compound & space group & case & functional & remark & result \\
\hline
Mg3Pd2In & P4/mmm & - & hybrid DFT (HSE06) & - & density of states within about 0.2 eV of the Fermi level 0.302 states/eV per atom \\
monoclinic Y₂PdGa₂ & C2/m & - & DFT (r2SCAN) & - & lattice constant a 10.62 Å; lattice constant b 4.315 Å; lattice constant c 10.53 Å; β of the conventional cell 117.3 ° \\
trigonal molybdenum mononitride & P31c & Hf_Mo (site 1 of 2), sublattice concentration 1/24 & hybrid DFT (HSE06) & doubtful: the cells may differ in a second way, such as a distortion that only some of them made, so their differences needn't come from the stated change & density of states within about 0.4 eV of the Fermi level 0.286 states/eV per atom \\
rhombohedral TiCoSi₄ & R3̄m & (112̄0) face, thickness t = 5.4 Å & DFT-PBEsol & - & work function 4.5 eV \\
monoclinic BaSrSiO₄ & P2₁/m & neutral v_O (site 2 of 3), 56-atom simulation cell, with respect to the elemental phases & hybrid DFT (HSE06) & - & formation energy 6.0 eV \\
triclinic Ag₂AlTeSe₄ & P1 & Ge_Al, sublattice concentration 1/4 & PET-OMAD-S (machine-learned potential) & - & substitution energy 0.8 eV \\
tetragonal ordered Zr₀.₆Ti₀.₄N & I4/mmm & (110) face, thickness t = 8.9 Å & DFT (LDA) & - & density of states within about 0.2 eV of the Fermi level 0.429 states/eV per atom \\
CaPt2AlSi & P4/nmm & neutral Pt vacancy (4-fold site), 30-atom cell & SOGGA & - & density of states within about 0.4 eV of the Fermi level 0.504 states/eV per atom \\